Calculations on BaCuAs (P-6m2) (in the BaCuP lattice) with DFT (PBEsol) yield a density of states within about 0.2 eV of the Fermi level of 0.367 states/eV per atom and a mean Fermi velocity of 2.175 10⁵ m/s. With DFT-LDA, we obtain for hexagonal tungsten carbide (+2.25% [0001]/[11-20] shear strain) a density of states within about 0.2 eV of the Fermi level of 0.154 states/eV per atom and a mean Fermi velocity of 5.333 10⁵ m/s. Calculations on PdAg$_{5}$ (Cmmm) ((100)-plane biaxial strain: +0.8%) with r2SCAN meta-GGA yield a density of states within about 0.2 eV of the Fermi level of 0.247 states/eV per atom, an energy relative to the unstrained cell of 0.601 meV/atom and a mean in-plane stress, positive in tension of 0.757 GPa. With MACE-MPA-0 (machine-learned potential), we obtain for ordered Mg$_{0.2}$Zn$_{0.8}$O (C2/m) a volume of 10 Å³/atom. Calculations on ordered Ga$_{0.6}$Al$_{0.4}$N (I-4m2) (under 4 GPa pressure) with PET-OMAD-S (machine-learned potential) yield a volume of 11 Å³/atom. With DFT (PBEsol), we obtain for LiAgAl$_{2}$Se$_{4}$ (I-42m) a volume of 23 Å³/atom. Calculations on AgPdGa (P-6m2) with DFT (PBEsol) yield a lowest optical phonon at the zone centre (negative if imaginary) of -26.71 cm⁻¹. With r²SCAN+D3(BJ), we obtain for W2SeSTe2 (P1) a formation energy of -0.4 eV/atom. Calculations on LaYSe$_{4}$ (C2/m) with PET-OMAD-S+D3(BJ) (machine-learned potential) yield an elastic Debye temperature of 203.8 K. Calculations on Cu$_{2}$CdSnS$_{2}$Te$_{2}$ (Fmm2) with r2SCAN meta-GGA yield a formation energy of -0.4 eV/atom. With HSE06 hybrid DFT, we obtain for Zr$_{2}$InS (R3m) a calculated band gap of 0.0 eV. With SevenNet-l3i5 (machine-learned potential), we obtain for ordered In$_{0.6}$Ga$_{0.4}$As (R3m) ((0001)-plane biaxial strain: +3%) a lowest optical phonon at the zone centre (negative if imaginary) of 35.49 cm⁻¹. Calculations on Ge6SiC (R3m) (+0.5% uniaxial strain along [0001]) with MACE-MPA-0 (machine-learned potential) yield a volume of 20 Å³/atom. With SCAN0, we obtain for K2S2O5 (P21/m) (-1.5% biaxial strain in the (001) plane) a calculated smallest direct gap of 5.956 eV. With DFT (PBEsol), we obtain for InSbO4 (I-4) (remark: doubtful: it relaxed to a cell whose proportions differ from the given one's by over 8%; without LO-TO splitting) a highest zone-center phonon of 792 cm-1. With r2SCAN meta-GGA, we obtain for NbMoSi (P-62m) a density of 7.815 g/cm³, a mean distance to the nearest neighbour of 2.561 Å, a lattice constant a of 6.920 Å, a lattice constant c of 3.335 Å and a mean distance from the Nb site to its 11 nearest neighbours of 2.830 Å.